PBEsol predicts that La2AsSe (Pmmn, #59) has a density of states within about 0.4 eV of the Fermi level of 0.425 states/eV per atom.

vdW-DF3-opt1 predicts that intermetallic Ta8Nb2Ni (C2/m, #12) has a density of states within about 0.4 eV of the Fermi level of 1.090 states/eV per atom.

r2SCAN+rVV10 predicts that Al3B5N5As3 (P3m1, #156) has a density of states within about 0.4 eV of the Fermi level of 0.271 states/eV per atom.

TM gives Ti3AlC2 (titanium aluminum carbide) (P63/mmc, #194) (+4.5% shear deformation between [1-100] and [0001]) a density of states within about 0.4 eV of the Fermi level of 0.319 states/eV per atom.